{"formula": "reaction Mo((CH3)3CN)* → Mo(CH3C(CH2)(CH3)N)* + H* on Si-terminated Mo3Si(110)", "xc": "r2SCAN+rVV10//rev-vdW-DF2", "remark": "this method puts whole depositions too far uphill", "reaction energy E_rxn, non-interacting separate adsorbates [eV]": 0.55}
{"formula": "surface reaction SiClF3(ads) → SiClF2(ads) + F(ads) on C49-TiSi2(021) with Si termination (lattice parameters a < c < b)", "xc": "r2SCAN+rVV10//rev-vdW-DF2", "remark": "not checked against measurements", "reaction energy E_rxn, non-interacting separate adsorbates [eV]": -0.56}